Task: estimate the RPBE + harmonic transition-state theory on rescaled rev-vdW-DF2 geometries and vibrations result for N migration toward the interior of ruthenium at its stepped (101̄5) surface (from the most stable adsorbed state of N to its most stable absorbed state at depth ≤ 2.15 Å, at 1.0 atoms/nm²) (remark: the same calculation in rev-vdW-DF2 missed its lab check).
Answer: log₁₀(k/s⁻¹) at 200 °C -5.1, log₁₀(k/s⁻¹) at 300 °C -2.0 and log₁₀(k/s⁻¹) at 400 °C 0.3

Q: What does HISS give for substitutional F at the O site in a-InGaZnO with In:Ga:Zn = 1:1:4 (fourfold O site in the pristine host, with Ga at 1.84 Å, Zn at 1.99 and 2.25 Å, and In at 2.18 Å) (remark: a learned potential made the glass; not checked against measurements; one site in one model)?
A: The Fermi level, counted upwards from the conduction band minimum, at which the ion takes two electrons and parts into a neutral O vacancy and a distant ion (charge +1) is 0.25 eV.